[DFT-r2SCAN] RhMnMg2As2 (space group Ibam, #72): elastic modulus c11 = 151 GPa, elastic modulus c12 = 72.6 GPa, elastic modulus c13 = 48.8 GPa, elastic modulus c22 = 163 GPa, elastic modulus c23 = 55.7 GPa, elastic modulus c33 = 144 GPa
[DFT-r2SCAN] Ti2MnPt2CuAl2 (space group P-4m2): elastic modulus c11 = 269 GPa, elastic modulus c12 = 64.7 GPa, elastic modulus c13 = 146 GPa, elastic modulus c33 = 185 GPa, elastic modulus c44 = 81.8 GPa, elastic modulus c66 = 20.2 GPa
[DFT-r2SCAN] Ga3RuDy (space group Pm-3m, #221): elastic modulus c11 = 185 GPa, elastic modulus c12 = 92.1 GPa, elastic modulus c44 = 84.5 GPa
[DFT-r2SCAN] PuCuSrS3 (space group Cmcm, #63) (remark: elastically unstable): elastic modulus c44 = -5.9 GPa, elastic modulus c55 = 30.4 GPa, elastic modulus c66 = 39.9 GPa
[DFT-r2SCAN] PtIrRhMn (space group Pmmm, #47): elastic modulus c44 = 152 GPa, elastic modulus c55 = 171 GPa, elastic modulus c66 = 183 GPa
[DFT-r2SCAN] AlGaNbTi (space group Pmmm, #47): elastic modulus c44 = 118 GPa, elastic modulus c55 = 124 GPa, elastic modulus c66 = 106 GPa
[r2SCAN+U] V4O7F5 (space group P1, #1): elastic modulus c44 = 37.9 GPa, elastic modulus c55 = 59.0 GPa, elastic modulus c66 = 34.5 GPa, elastic modulus c14 = 20.5 GPa, elastic modulus c15 = -2.1 GPa, elastic modulus c16 = 0.3 GPa
[r2SCAN+rVV10] MgBaGeS4 (space group P2_1/m, #11): elastic modulus c44 = 17.9 GPa, elastic modulus c55 = 24.0 GPa, elastic modulus c66 = 13.7 GPa, elastic modulus c15 = -11.2 GPa, elastic modulus c25 = -3.6 GPa, elastic modulus c35 = 3.1 GPa